Computed values

1. ordered PdTeSe0.5S0.5 (P3m1), two-dimensional structure, 2 monolayers: r2SCAN+D3(BJ) mean distance to the nearest neighbour 2.569 Å, height between the outermost atoms 17.45 Å, mean spacing of the layers 9.822 Å
2. AgPtCu10 (I4/mmm): r²SCAN bulk modulus 163 GPa
3. Mg2Cd4Se5Te (P1): r²SCAN lattice constant a 4.354 Å, lattice constant b 7.545 Å, lattice constant c 11.48 Å
4. β-Ni2P2O7, point defect V(O) (q = 0) (site 2 of 3), 33-atom supercell: GGA-PBEsol (remark: not the ground state) net spin moment of the cell 12 μB, largest spin moment on one atom 1.632 μB